DFT results

Q: What does DFT (r2SCAN) give for an O vacancy with added 2 H near the interface of amorphous SiO$_2$ on amorphous InGaZnO$_4$ (model 2) (1.2 Å into the a-InGaZnO$_4$ from interface 1) (remark: one site in one model; the passivant doesn't stay bonded at the defect; the defect moves or rebonds away from this site; this method missed its lab check)?
A: The harmonic O-H stretch frequency at charge +4 is 2839 cm⁻¹ and the harmonic O-D stretch wavenumber at charge state +4 is 2067 cm⁻¹.